HSE06-D3(BJ)//r2SCAN+rVV10 with a CCSD(T) cluster correction run on otherwise H-covered diamond(111) surface, reaction PH2* → PH* + H* (decomposition of an adsorbed fragment; the group's H moves to a surface C atom that is two bonds from its site) at two neighbouring top atoms (C-PH2 and bare C), 0.88 nm² cell (remark: r2SCAN+rVV10 missed its lab check on barriers) finished: energy barrier = 0.42 eV, Ea (reverse) = 1.36 eV
RPBE on r2SCAN geometries run on TiN (titanium(III) nitride) (Fm-3m), Ca diffusing by the vacancy mechanism, on Ti's site, paired with a vacancy of Ti (remark: not checked against measurements; activation energies built on it missed their lab check) finished: 3D migration barrier = 3.35 eV, highest transition-state energy among the impurity hops, referenced to the ground-state impurity–vacancy complex = 2.89 eV
DFT-HSE06 run on germanium-I, Ga–vacancy pair, at the measured lattice, charge 0, spin 1/2, about Cs symmetry, nucleus: Ge with 4 Ge at 2.45 to 2.46 Å, 6.29 Å from the atom with the most spin, mean of 2 alike (remark: sensitive to the k-mesh; rough, as it's sensitive to the k-mesh; the isotropic part lacks core polarization) finished: germanium-73 hyperfine tensor eigenvalue closest to zero = -6.41 MHz, ⁷³Ge principal hyperfine coupling constant of intermediate magnitude = -6.61 MHz, ⁷³Ge principal hyperfine coupling constant (largest in magnitude) = -9.25 MHz
optB88-vdW//rev-vdW-DF2 run on CH3O adsorbed on Co/Si-terminated CoSi2(110), 1.21 nm² cell (remark: not checked against measurements) finished: mean formation energy per adsorbate at 0.8 per nm², referenced to CH4(g), H2O(g) and H2(g) = -0.27 eV, mean formation energy per adsorbate at 3.3 per nm², referenced to CH4(g), H2O(g) and H2(g) = -0.17 eV, mean formation energy per adsorbate at 4.9 per nm², referenced to CH4(g), H2O(g) and H2(g) = -0.03 eV, mean formation energy per adsorbate at 6.6 per nm², referenced to CH4(g), H2O(g) and H2(g) = 0.06 eV, mean formation energy per adsorbate at 8.2 per nm², referenced to CH4(g), H2O(g) and H2(g) = 0.18 eV, mean formation energy per adsorbate at 9.9 per nm², referenced to CH4(g), H2O(g) and H2(g) = 0.42 eV
r2SCAN+rVV10 run on (0001) surface of β-Si3N4 bearing 6.0 NH2 and 6.0 NH per square nanometer, band of the rock of NH2 bonded to Si (one mode per cell) at the reacting site before the step N-HfCl2(NH2)* + NH3 → N-HfCl(NH2)2* + HCl (earlier: HfCl4 binds at N-H and loses Cl as HCl, then NH3 replaces the grafted group's Cl with NH2, releasing HCl), 1.5 nm² cell (remark: not checked against measurements; less sure, as it couples to atoms that were held) finished: infrared band strength per cell for out-of-plane polarisation = 0.1 km/mol
r2SCAN+rVV10//rev-vdW-DF2 run on atomic N adsorbed on Ir(111) precovered with 1.9 (MeCp) per nm², 1.61 nm² cell (remark: the same calculation in rev-vdW-DF2 missed its lab check on clean surfaces; the clean surface's cell may differ in width) finished: coverage-induced change in adsorption energy from the clean surface (positive if weaker) = 0.09 eV
G0W0@r2SCAN + r2SCAN relaxation energies run on ScAl7N8 (Cm), Ag interstitial defect, an ordered alloy (remark: a lower state may be missing; less sure for a partly filled d or f shell; the carriers may be the host's own; a charge may not be stable; the host's gap may be too narrow; not converged with the cell's size; not checked against measurements) finished: double donor level (+/2+) above Ev = 0.06 eV
DFT-r2SCAN run on amorphous In-Ga-Zn oxide (In:Ga:Zn = 2:3:1), O atom (bonded to 2 In and 1 Ga; 3.02 Å from the defect) at interstitial H (charge -1; as H on metal; nearest metals Ga at 1.9 Å, In at 1.9 Å, Ga at 3.0 Å, Ga at 3.2 Å and Ga at 3.3 Å) (remark: such values missed their lab check; a learned potential made the glass; usually not the lowest form at this charge) finished: ¹⁷O quadrupolar coupling constant C_Q = 5.39 MHz, asymmetry parameter η of the electric field gradient tensor = 0.54
r2SCAN+rVV10 run on rearranged bare monoclinic ZrO2(001) after adsorption of 11.2 HCl/nm², 1.07 nm² cell (remark: a rebuilt layer, which a real surface needn't reach; from a provisional projection) finished: mean ICOHP per Cl–Zr bond, added Cl with 1 Zr neighbours = -4.31 eV, ICOBI bond index of the Cl–Zr bonds, averaged over added Cl with Zr coordination number 1 = 0.77
optB88-vdW//rev-vdW-DF2 run on MoI3–I bond-breaking step MoI4* → MoI3* + I* on Si-terminated Mo3Si(110) with 3.7 N(CH3)2 nm⁻² preadsorbed, 1.35 nm² cell (remark: the same calculation in rev-vdW-DF2 missed its lab check on clean surfaces' barriers; the barrier may be too high, as the path starts above the reactants' lowest state; the layer rearranges into a higher form than its reference, and a lower one may exist; the search may have missed a lower arrangement of the layer) finished: change in apparent activation energy relative to the clean surface, both measured from the gas phase = 3.11 eV
PBEsol at r2SCAN's lattice run on BN (F-43m), S on N's site next to interstitial H, charge 0, C3v symmetry finished: H–B bond length at the defect = 1.163 Å
optB86b-vdW run on bilayer WSSe along the AbA BcB → AbA CaC sliding path (bottom layer Se-W-S, top layer S-W-Se, read upward), under a vertical pressure of 8 GPa, sites lettered from the bottom, anions in capitals (remark: not checked against measurements) finished: in-plane lattice constant held at the single-layer value = 3.232 Å, change in electrostatic potential difference across the slab (vacuum above minus vacuum below) = 321.3 mV, switchable 2D polarization (half the absolute change in out-of-plane dipole moment per unit area) = 1.422 pC/m, 2D elastic tensor component C11 of one layer = 138.3 N/m, 2D elastic tensor component C12 of one layer = 26.7 N/m